Formula	Symmetry	Case	Theory	Remark	Result	experiment
rhombohedral CrFeRh4Ge2	R-3m	-	r2SCAN	doubtful: it includes the strain energy of another functional's geometry	formation enthalpy -0.37 eV per atom	-
Hf3ZrO8	Amm2	+1.6% biaxial strain in the (100) plane	PBE0@PBE	-	computed bandgap 7.11 eV	-
Pb3HfTi2O9	Cmmm	-	r2SCAN	-	density 8.955 g cm⁻³; average nearest-neighbor distance 2.099 angstrom; lattice constant a 5.657 angstrom; unit-cell edge length b 16.96 angstrom; c lattice constant 4.020 angstrom; ⟨d⟩ from the Hf site to its 6 NNs 2.052 angstrom	-
wurtzite GaN	P63mc	-	PBE	-	shear modulus (VRH average) 104.0 GPa; Young's modulus (Voigt–Reuss–Hill average) 260.2 GPa; elastic stiffness coefficient c11 327.9 GPa; elastic stiffness coefficient c12 117.8 GPa; elastic stiffness coefficient c13 80.89 GPa	shear modulus = 121 GPa (hexagonal, Voigt average of measured single-crystal stiffnesses), Young's modulus = 294 GPa, C11 = 390 GPa (wurtzite), C12 = 145 GPa (wurtzite), C13 = 106 GPa (wurtzite, single crystal, bulk)
shandite Ni3Sn2S2	-	at 20 GPa	PBEsol	-	density of states within about 0.2 eV of the Fermi energy 0.440 states/eV per atom	-
1T-hafnium diselenide	-	+2.4% shear strain between [11-20] and [0001]	PBE+D3(BJ)	doubtful: the gap is so narrow that the bands may be inverted	directional harmonic mean hole mass ⟨1/mh*⟩⁻¹ 0.334 m0	-
trigonal CdZnO2	P3m1	-	BLYP	-	minimum optical phonon frequency ω_min at the Γ point (imaginary modes negative) 72.11 cm^-1	-
tetragonal Cu6TaNbSe8	P-42m	-	PBEsol	-	formation enthalpy -0.49 eV per atom	-